Computed values

1. reaction Ru(dmbd)* + O* → Ru* + CH3C(CH2)C(CH2)(CH3)O* on Ru(0001), dmbd: 2,3-dimethylbutadiene: rev-vdW-DF2 (remark: the saddle is only one stage's, and another may be higher; DFT didn't follow the whole path) Ru-C separation at the saddle point for the dissociating bond 2.12 angstrom, forming C-O bond distance at the TS 1.83 angstrom, transition-state imaginary-mode wavenumber with immobile slab atoms, sign dropped 393 cm^-1, net adsorbate charge at the transition state from Bader analysis -0.89 e, zero-point energy correction to the forward activation energy -0.11 eV